Simulation summary

| Crystal | Symmetry | Case | Theory | Remark | E_form [eV] |
|---|---|---|---|---|---|
| WSeTe | - | neutral Te-on-Se antisite in a sheet, 36-atom cell, from the pure elements | DFT-PBEsol | doubtful: it includes the strain energy of another functional's geometry | 0.59 |
| vacancy-ordered double perovskite Rb₂WCl₆ | Fm3̄m | neutral chlorine-site vacancy (V_Cl), 36-atom cell, chemical potentials of the pure elements | DFT-r2SCAN | - | 3.42 |
| LaAuGe | P6₃mc | neutral lanthanum-site vacancy (V_La), 24-atom cell, chemical potentials of the pure elements | DFT-PBEsol | doubtful: it includes the strain energy of another functional's geometry | 4.86 |
| SnPb₅S₄Se₂ | P2/m | neutral sulfur-on-lead antisite defect (S_Pb) (site 3 of 3), 24-atom cell, chemical potentials of the pure elements | r2SCAN+rVV10 | - | 2.99 |
| SnSi₃Ge₄ | Amm2 | neutral silicon-on-tin antisite defect (Si_Sn), biaxially strained by -2% in the (001) plane, supercell of 32 atoms, pure-element chemical potentials | MACE-MPA-0 (machine-learned potential) | - | -0.34 |
| AgCu3Ni2Sn2 | Pm | neutral Ag-on-Sn antisite (site 1 of 2), 32-atom cell, from the pure elements | PET-OMat-S (machine-learned potential) | - | 0.58 |
| WMoS₃Te | P3m1 | neutral tellurium-site vacancy (V_Te), 24-atom cell, chemical potentials of the pure elements | rev-vdW-DF2 | - | 1.49 |
| La₄BiSb₃ | Pm3̄m | neutral lanthanum-site vacancy (V_La) (next to 6 Sb), 32-atom cell, chemical potentials of the pure elements | PBEsol+D3 | doubtful: it includes the strain energy of another functional's geometry | 5.94 |